{"compound": "theta-Al2O3(110) surface", "system": "8.6 Å slab", "lab value": "bulk Al2O3 (θ, C2/m): band gap 7.4 eV", "method": "PBE0@PBE", "calculated E_gap [eV]": 5.69}